Computed values

At the RPBE//r2SCAN+rVV10 level, the reaction O-H* + SiH3Cl → O-SiH3* + HCl (first ligand exchange) on hydroxylated α-Al2O3(0001), with 15.3 bridging OH per nm² (1.37 nm² cell) (remark: not checked against measurements) shows an adsorption energy before reaction (negative if bound) of 0.13 eV, a reaction energy (from the separated reactants to the separated products) of 0.51 eV and a reaction energy (from the separated reactants to the separated products, at the best site found) of 0.28 eV.